Compound, Space group, Method, Bulk modulus [GPa]
ordered AlP0.5As0.5, Pmn21, PET-OMat-S (machine-learned potential), 74